Within r2SCAN+rVV10, the reaction Si-H* + Si2Cl6 → Si-Si(SiCl3)Cl2* + HCl (ligand exchange on a hydrogen-ended surface; SiCl3 = trichlorosilyl) on Si0.5Ge0.5(100)-(2×1), with one H on each dimer atom (1.22 nm² cell) (remark: not checked against measurements; one random arrangement of the alloy) is found to have an activation barrier relative to the adsorbed state of 1.84 eV, a saddle-point energy relative to the separated reactants of 1.36 eV, a backward barrier from the adsorbed products of 1.03 eV and an effective energy barrier including the desorption step (largest climb from any state to any later state) of 1.84 eV.

The reaction O-Hf(C5H5)(NMe2)2* + H2O → O-Hf(C5H5)(NMe2)(OH)* + HNMe2 (co-reactant's ligand exchange; following O-H* + HfCp(NMe2)3 → O-Hf(C5H5)(NMe2)2* + HNMe2; the grafted Hf is bonded to two O of the surface) on amorphous InGaZnO4 with 6.9 OH groups per square nanometer (periodic surface cell, 1.16 nm²) was studied in RPBE//r2SCAN+rVV10 (remark: r2SCAN+rVV10 missed its lab check on barriers; a higher saddle may lie on the way; a lower path may exist; one patch of a glass that a learned potential made; the saddle may be that of another motion), where its activation barrier relative to the adsorbed state equals 0.40 eV, its saddle-point energy relative to the separated reactants equals 0.12 eV and its backward barrier from the adsorbed products equals 0.68 eV.

Within HSE06-D3(BJ)//r2SCAN+rVV10, the etch step (*O)2SiF2 + HF(g) + HF(g) → (*O)SiF3 + *OH + HF(g) (HF breaking the Si-O back bond, with a second HF as the proton's relay; once the site has reacted with 2 HF) on bare siloxane-reconstructed α-quartz SiO2(0001) (supercell cross-section 1.44 nm²) (remark: r2SCAN+rVV10 missed its lab check on barriers) is found to have an activation barrier relative to the adsorbed reactants of 0.91 eV, a relative TS energy (separated reactants = 0) of 0.22 eV and a backward barrier from the surface-bound products of 0.78 eV.

Within rev-vdW-DF2//r2SCAN+rVV10, the reaction AsH3(g) + Cl* → AsH2* + HCl(g) (exchange with a surface group; the two bonds swap partners) at a surface Ge atom on chlorine-terminated Ge(110) surface (periodic surface cell, 1.36 nm²) (remark: not checked against measurements; includes the strain of a crowded layer) is found to have an activation barrier relative to the adsorbed state of 1.96 eV, a saddle-point energy relative to the separated reactants of 1.69 eV, a backward barrier from the adsorbed products of 2.16 eV and an effective energy barrier including the desorption step (largest climb from any state to any later state) of 1.96 eV.

Within rev-vdW-DF2//r2SCAN+rVV10, the etch step CH3F(g) → CH3 (on 1 Ta) + F (on 1 Ta) (CH3F breaking its C-F bond) on bare cubic TaN(100), distorted (1.54 nm^2 surface supercell) (remark: not checked against measurements; its electronic state is in doubt; the ideal slab's distortion is peculiar to this cell) is found to have an activation barrier relative to the adsorbed state of 0.45 eV, a transition-state energy vs. reactants at infinite separation of 0.21 eV, a barrier height for the reverse reaction of 3.20 eV and an overall activation barrier (maximum energy increase from any state to a subsequent one) of 0.45 eV.

The etch step *AlCl + HCl(g) → *AlCl-Cl + H (on 1 O) (HCl splitting its H-Cl bond) on chlorinated α-Al2O3(0001), with 5.1 terminal Cl and 5.1 bridging OH per nm² (1.37 nm² cell) was studied in r2SCAN+rVV10 (remark: not checked against measurements; a lower path may exist), where its activation barrier relative to the adsorbed reactants equals 0.70 eV, its relative TS energy (separated reactants = 0) equals 0.51 eV, its backward barrier equals 0.56 eV and its overall reaction barrier, taken as the greatest climb from any state to one after it equals 0.70 eV.

Within HSE06-D3(BJ)//r2SCAN+rVV10, the reaction O-H* + TiCl4 → O-TiCl3* + HCl (first ligand exchange) on hydroxylated monoclinic HfO2(-111), with 2.3 terminal OH, 2.3 bridging OH and 2.3 H2O per nm² (1.31 nm² cell) (remark: r2SCAN+rVV10 missed its lab check on barriers; a lower path may exist; other bonds change too) is found to have an energy barrier relative to the adsorbed reactants of 0.88 eV, a relative energy of the TS (separated reactants = 0) of -1.51 eV, a reverse reaction barrier, measured from an intermediate of 1.04 eV and an overall Ea (max. rise from any state to a later state, incl. desorption) of 0.98 eV.

The reaction CH4(g) → CH3* + H* (dissociative adsorption; CH3 goes to the In adatom and H to the N rest atom) at an adatom and the nearest rest atom (bare In and bare N) on clean (2×2)-reconstructed InN(000-1) with indium adatoms (periodic surface cell, 1.30 nm²) was studied in RPBE//r2SCAN+rVV10 (remark: r2SCAN+rVV10 missed its lab check on barriers; a spin crossing wasn't calculated), where its activation barrier relative to the adsorbed state equals 0.69 eV, its saddle-point energy relative to the separated reactants equals 0.76 eV, its reverse activation barrier Ea(rev) equals 2.60 eV and its effective energy barrier (largest climb from any state to any later state on the path) equals 0.76 eV.